DFT results

Q: What does r2SCAN meta-GGA give for GeTiO4 in Cc (+2% biaxial strain in the (100) plane) (remark: doubtful: the cells may differ in a second way, such as a distortion that only some of them made, so their differences needn't come from the stated change)?
A: The energy relative to the unstrained structure is 0.329 meV/atom and the avg. in-plane stress (+ = tension) is 0.133 GPa.